Calculations on the reaction O-H* + Co(iPr-amd)2 → O-Co(iPr-amd)* + HiPr-amd (Co(iPr-amd)2 = bis(N,N'-diisopropylacetamidinato)cobalt) at a full inhibitor layer of (dimethylamino)trimethylsilane (bound by SiMe3(NMe2) + H* → SiC3H9* + C2H7N; 2.8 per nm²) on a-SiO2 with a surface OH coverage of 4.1 per nm² (surface cell area 1.45 nm²) with HSE06-D3(BJ)//r²SCAN+rVV10 (remark: not checked against measurements; one patch of a glass that a learned potential made; the slab has a lower form) yield a reaction energy (from the separated reactants to the separated products) of 0.81 eV.

With r²SCAN+rVV10, we obtain for the reaction [C6H6N]* + ZrCl4 → Cl* + [C6H6N]ZrCl3 at a full inhibitor layer of aniline (bound by aniline + OH* → C6H6N* + H2O; 4.2 per nm²), less one molecule per cell, on amorphous HfO2 with 6.7 OH per nm² (1.19 nm² cell) (remark: not checked against measurements; in the adsorbed product the ligand only bridges to the surface; one patch of a glass that a learned potential made) a reaction energy (from the separated reactants to the adsorbed products) of -0.75 eV.

Calculations on the reaction MoOCl4 → MoOCl3* + Cl* at a full inhibitor layer of aniline (bound by aniline → C6H6N* + ½ H2; 2.7 per nm²), less one molecule per cell, on bare W(110) (1.48 nm² cell) with r²SCAN+rVV10 (remark: not checked against measurements) yield a reaction energy (from the separated reactants to the adsorbed products) of -6.12 eV.

Calculations on the reaction [C7H8N]* + MoO2Cl2 → Cl* + [C7H8N]MoO2Cl at a full inhibitor layer of p-toluidine (bound by toluidine → C7H8N* + ½ H2; 5.6 per nm²), less one molecule per cell, on clean TiN(100) (surface cell area 1.78 nm²) with r²SCAN+rVV10 (remark: not checked against measurements; in the adsorbed product the ligand only bridges to the surface) yield a reaction energy (from the separated reactants to the adsorbed products) of -1.86 eV.

Calculations on the reaction N-H* + Ru(C6H6)(chd) → N-Ru(chd)(C6H6·H)* (Ru(C6H6)(chd) = (benzene)(1,3-cyclohexadiene)ruthenium) on β-Si3N4(0001) with 6.0 × 10¹⁴ cm⁻² OH and 6.0 × 10¹⁴ cm⁻² NH (surface cell area 1.50 nm²) with rev-vdW-DF2//r²SCAN+rVV10 (remark: not checked against measurements; other bonds change too; the path runs on past a lower product; the slab has a lower form) yield a reaction energy (from the separated reactants to the adsorbed products) of 2.57 eV.

With r²SCAN+rVV10, we obtain for the reaction [C3H4F3S]* + MoO2Cl2 → Cl* + [C3H4F3S]MoO2Cl* at a full inhibitor layer of CF3C2H4SH (bound by CF3C2H4SH → C3H4SF3* + ½ H2; 5.9 per nm²), less one molecule per cell, on clean (110) surface of molybdenum (surface cell area 1.54 nm²) (remark: not checked against measurements; the reference layer relaxed to a lower form) a reaction energy (from the separated reactants to the adsorbed products) of -2.92 eV.

With optB88-vdW//r²SCAN+rVV10, we obtain for the reaction [C8H17S]* + Ru(EtCp)2 → EtCp* + [C8H17S]Ru(EtCp) (Ru(EtCp)2 = bis(ethylcyclopentadienyl)ruthenium) at a full inhibitor layer of 1-octanethiol (bound by OctSH → C8H17S* + ½ H2; 5.7 per nm²), less one molecule per cell, on clean (0001) surface of ruthenium (surface cell area 1.57 nm²) (remark: not checked against measurements; the reference layer relaxed to a lower form) a reaction energy (from the separated reactants to the adsorbed products) of 1.32 eV and a reaction energy (from the separated reactants to the separated products) of 3.23 eV.

Calculations on the reaction C4H9S* → C4H9* + S* at a full inhibitor layer of butanethiol (bound by BuSH + OH* → C4H9S* + H2O; 3.8 per nm²) on non-crystalline RuO2 skin on Ru(0001) carrying 3.8 OH groups per nm² (native oxide of ruthenium, modelled) (surface cell area 1.57 nm²) with optB88-vdW//r²SCAN+rVV10 (remark: r2SCAN+rVV10 missed its lab check on layers' densities and losses; a structure isn't fully relaxed; its electronic state is in doubt; one patch of a glass that a learned potential made; the products may lie far above their lowest places) yield a reaction energy (to the adsorbed products) of 1.28 eV.

With HSE06-D3(BJ)//r²SCAN+rVV10, we obtain for the reaction O-H* + RuCp2 → O-Ru(C5H5)* + CpH (RuCp2 = bis(cyclopentadienyl)ruthenium) on amorphous MoO3 with 4.1 OH per nm² (a model of molybdenum's native oxide) (1.46 nm² cell) (remark: not checked against measurements; its electronic state is in doubt; one patch of a glass that a learned potential made) a reaction energy (from the separated reactants to the separated products) of 0.53 eV.

With rev-vdW-DF2//r²SCAN+rVV10, we obtain for the reaction [C2H2N3]* + Ru(tmm)(CO)3 → [C2H2N3]Ru(tmm)(CO)2* + CO (Ru(tmm)(CO)3 = tricarbonyl(trimethylenemethane)ruthenium) at a full inhibitor layer of 1,2,4-triazole (bound by triazole → C2H2N3* + ½ H2; 5.4 per nm²), less one molecule per cell, on clean (111) surface of copper (surface cell area 1.48 nm²) (remark: not checked against measurements) a reaction energy (from the separated reactants to the adsorbed products) of 0.33 eV and a reaction energy (from the separated reactants to the separated products) of 0.57 eV.

Calculations on the reaction Ru(PhEt)* + H2 → RuH(PhEt)* + H* (with that H on an atom that held the fragment) on amorphous WO3 with 4.1 OH per nm² (a model of tungsten's native oxide), carrying the product of Ru(PhEt)(Et-chd) → Ru(PhEt)* + Et-chd (surface cell area 1.46 nm²) with HSE06-D3(BJ)//r²SCAN+rVV10 (remark: not checked against measurements; its electronic state is in doubt; one patch of a glass that a learned potential made; the precursor's own reaction is doubtful) yield a reaction energy (from the separated reactants to the adsorbed products) of -0.35 eV.

Calculations on the reaction Ru(tmm)(CO)3 → Ru(tmm)(CO)2* + CO (Ru(tmm)(CO)3 = tricarbonyl(trimethylenemethane)ruthenium) at a full inhibitor layer of aniline (bound by aniline → C6H6N* + H*; 2.7 per nm²), less one molecule per cell, on bare noncrystalline Al2O3 (surface cell area 1.11 nm²) with r²SCAN+rVV10 (remark: not checked against measurements; one patch of a glass that a learned potential made) yield a reaction energy (from the separated reactants to the adsorbed products) of 0.92 eV and a reaction energy (from the separated reactants to the separated products) of 0.68 eV.

With HSE06-D3(BJ)//r²SCAN+rVV10, we obtain for the reaction Si-H* + Ru(dmbd)(CO)3 → Si-Ru(CO)3(dmbd·H)* (Ru(dmbd)(CO)3 = tricarbonyl(2,3-dimethylbutadiene)ruthenium) on H-terminated Si(110) (one H per top-layer Si atom) (surface cell area 1.25 nm²) (remark: not checked against measurements) a reaction energy (from the separated reactants to the adsorbed products) of 0.19 eV.